Calculated properties

Ag8B7BeGdHg15Se32 [P2] was studied in r2SCAN+rVV10, where its crystal density equals 7.28 g/cc, its formation energy ΔE_cp relative to the most competing phases equals 67 meV per atom and its atomisation energy per atom equals 2.98 eV atom⁻¹.

Within r2SCAN+rVV10, Ga2KS4Tl (001) [C2/c] is found to have an IP of 5.84 eV.

Within r2SCAN+rVV10, CuIn6Rh5 [Pmmn] is found to have a crystal density of 10.74 g/cc, a formation energy ΔE_cp relative to the most competing phases of 46 meV per atom, an atomisation energy per atom of 4.49 eV atom⁻¹ and a density of states at the Fermi energy of 0.35 per eV per atom.

BeN2Si [P2_12_12_1] was studied in DFT-HSE06, where its total magnetic moment per atom equals 0.00 Bohr magnetons per atom.

HLaO4SeY2 [R-3m] was studied in optB86b-vdW, where its calculated direct gap E_g^dir equals 2.21 eV.

Within r2SCAN+U, CaFeMnO4 [P-6] is found to have a calculated direct gap E_g^dir of 0.91 eV.

Within DFT-r2SCAN, the (100) surface of CuPd7S8 [P-4] (slab: large) is found to have a r2SCAN-calculated hydrogen adsorption energy ΔE_H of -0.59 eV, a r2SCAN-calculated sulfur adsorption energy ΔE_S of -0.70 eV and a difference in adsorption energies (H minus S) at the r²SCAN level of 0.11 eV.

Within DFT-r2SCAN, MgAu2HfO4 [Pbcm] is found to have a bulk modulus K of 137 GPa.